compound	space group	system	functional	remark	result
ZnLaSn	P4/nmm	-	r²SCAN-L	doubtful: it includes the strain energy of another functional's geometry	formation energy per atom -0.62 eV per atom
SiAsH	P3m1	on the lattice of SiPH	HSE06+D3(BJ)	-	calculated Eg 2.31 eV